Calculations on a surface Si atom (bonded to 3 Si, and to O of the adsorbate; 0.7 Å below the adsorbate-free surface's top heavy atom; one of 2 alike) beside reacted RuO4 (split into Ru (on Si), 2 × OH (with H from the slab, on Si) and 2 × O (on Si)) on hydrogen-terminated silicon (111) with one hydrogen atom on each outermost silicon atom (coverage 0.87 × 10¹⁴ cm⁻²) with HSE06 ΔSCF on r2SCAN+rVV10 geometries (remark: its lab check passed, but had no case like this; other products may be lower) yield a core-level Si 2p3/2 binding energy (from the vacuum level of the adsorbate-free surface, calibrated to one measured line) of 104.89 eV and a core-level Si 2p3/2 binding-energy shift (relative to the substrate's own line) of 0.83 eV.